Calculated properties

r2SCAN+rVV10 gives vysotskite (PdS) (P42/m) a density of 6.69 g cm⁻³, a signed distance to the hull of all other phases (positive above) of -128 meV atom⁻¹ and a crystal binding energy relative to isolated atoms of 4.23 eV per atom. As measured, it has a density of 6.6 g/cm³ (tetragonal, 298.15 K) and a cohesive energy of 724 kJ/mol, or 3.75 eV per atom (heats of formation).
r2SCAN+rVV10 gives tetragonal AlCuLi$_2$ (P4/nmm, No. 129) a density of 3.02 g cm⁻³, a crystal binding energy relative to isolated atoms of 2.93 eV per atom and a N(E$_F$) of 0.28 per eV per atom.
r2SCAN predicts that monoclinic Li$_5$O$_8$Sc$_2$Ta (C2, No. 5) has a density of 4.66 g cm⁻³ and a crystal binding energy relative to isolated atoms of 5.88 eV per atom.
r2SCAN predicts that tetragonal Ga$_4$Ge$_2$Pt$_3$ (I4/mmm, No. 139) has an average volume per atom of 17.7 Å³ per atom.